Crystal, Space group, System, Method, Remark, Result
reaction SiH2I2* → SiHI2* + H* on Si-terminated IrSi(011) (axes b < a < c) precovered with 2.5 CH2CHCH2 per nm², -, periodic surface cell of 1.57 square nanometres, r2SCAN+rVV10//rev-vdW-DF2, the same calculation in rev-vdW-DF2 missed its lab check on clean surfaces' barriers, transition-state energy referenced to the vapor-phase reactant -0.18 eV
β-Si3N4(10-10) surface with 4.5 NH2 groups and 4.5 NH groups per nm², -, "etch step (*N)2SiF2 + HF(g) + HF(g) → (*N)SiF3 + *NH + HF(g) (HF breaking the Si-N back bond, with a second HF as the proton's relay; once the site has reacted with 1 HF), lateral cell size: 1.32 nm²", HSE06-D3(BJ)//r2SCAN+rVV10, r2SCAN+rVV10 missed its lab check on barriers; a higher saddle may lie on the way, E(TS) − E(separated reactants) 0.44 eV; energy barrier for the back reaction from the adsorbed product complex 1.98 eV
otherwise H-covered Ge(001)-2×1, -, "reaction Si3H8(g) → Si2H5* + SiH3* (dissociative adsorption; Si2H5 goes to the Ge atom and SiH3 to the Sn atom) at neighbouring atoms of two dimers in one row (bare Ge and bare Sn), 2.56 nm² cell", RPBE//r2SCAN+rVV10, r2SCAN+rVV10 missed its lab check on barriers; a lower path may exist, "transition-state energy relative to the adsorbed state 0.54 eV; apparent activation energy (TS relative to the separated reactants) 0.95 eV; backward reaction barrier 1.70 eV; maximum uphill energy along the reaction pathway, from any state to any later one 0.95 eV"
θ-Al2O3, C2/m, "N on O's site next to N on O's site, charge +1, spin 1/2, on the O site with 3 Al at a mean 1.79 Å and the O site with 3 Al at a mean 1.79 Å, about C2h symmetry, nucleus: O with 3 Al at 1.73 to 1.91 Å, 3.22 Å from the atom with the most spin, mean of 4 alike", r2SCAN on HSE06 geometries, this charge is never the stable one; in a test radical the isotropic part was over 25% off the all-electron value, isotropic part of the ¹⁷O hyperfine tensor -0.36 MHz; A_dip(¹⁷O) (A∥ = A_iso + 2A_dip) -0.71 MHz